Computed values

Compound, Case, Theory, Remark, Result
adatom-reconstructed clean Si(111)-2×2, "reaction SiH2Cl2(g) → SiH2Cl* + Cl* (dissociative adsorption; SiH2Cl goes to the Si rest atom and Cl to the Si adatom) at an adatom and the nearest rest atom (bare Si and bare Si), 1.54 nm² cell", RPBE//r²SCAN+rVV10, not checked against measurements, adsorption energy before reaction (negative if bound) 0.18 eV; reaction energy (from the separated reactants to the product) -1.40 eV
α-cristobalite SiO₂(101) with 4.9 Q3 silanols per nm², "etch step (*O)3Si(OH) + HF(g) → (*O)3SiF + H2O(g) (HF replacing OH, with a neighbouring group of the surface as the proton's relay), 1.63 nm² cell", rev-vdW-DF2//r²SCAN+rVV10, not checked against measurements, "adsorption energy before reaction (negative if bound) -0.65 eV; reaction energy (from the separated reactants to the separated products) -0.21 eV; reaction energy (from the separated reactants to the separated products, at the best site found) -0.30 eV; reaction energy (from the separated reactants to the adsorbed products, before desorption) -0.42 eV; desorption energy of the gaseous product 0.21 eV"